Calculated properties

| formula | space group | system | functional | remark | result | lab value |
|---|---|---|---|---|---|---|
| BaSi4O9 | C2 | - | PBEsol | - | volume per atom 11.3 A^3/atom | - |
| 8H-SiC | P63mc | pressurized to 5 GPa | HSE06+BSE | - | index of refraction at 589 nm (excitons included) 2.710 | SiC (hexagonal (moissanite), P63mc) at ambient pressure: refractive index = 2.65 (single crystal) |
| Cs2Cd2SPo2 | C2/m | +1% uniaxial strain along [001] | r²SCAN | without LO-TO splitting | highest phonon wavenumber at q = 0 (without LO–TO splitting) 312 cm⁻¹ | - |
| CuPSe | Pmn21 | - | HSE06 | without LO-TO splitting | highest phonon wavenumber at q = 0 (without LO–TO splitting) 416 cm⁻¹ | - |
| Co4RhTa | F-43m | - | PET-OMat-S (machine-learned potential) | - | volume per atom 12.4 A^3/atom | - |
| Al2In6Sb5As3 | Cm | - | LDA | - | theoretical VBM–CBM gap 0.00 eV | - |
| KCsBrI | R3m | +1% uniaxial strain parallel to [0001] | PBEsol | - | E(ε) − E(0) 0.138 meV per atom; tension-positive uniaxial stress 0.100 GPa | - |
| NiScC2 | Amm2 | - | HSE06 | - | polycrystalline transverse sound velocity 4.656 km/s; Debye temperature from elastic constants 703.2 K | - |
| Ti4Ru3Al | Pmmm | - | PBEsol | - | formation energy per atom -0.63 eV per atom | - |
| ScRuNiAl | F-43m | - | HSE06 | - | formation energy per atom -0.78 eV per atom | - |
| W6AlTa | P4/mmm | - | mBEEF | doubtful | near-Fermi-level density of states (DOS, window half-width ≈ 0.2 eV) 0.707 states/eV per atom | - |
| Y2C3N6 | C2/m | (001) in-plane biaxial strain of -1.2% | r²SCAN | - | largest N–ligand distance in the first coordination shell 1.240 Å; strain along the (001) plane normal 0.434 % | - |